Formula & Space group & System & Theory & Average nearest-neighbor distance ⟨d$_{NN}$⟩ [angstrom] & Slab thickness between the outermost nuclei [angstrom] & Minimum interatomic distance [angstrom] \\
\hline
GaBP2 & P3m1 & (11-20) surface, 8.7 Å film & HSE06 & 2.071 & 8.194 & 1.846 \\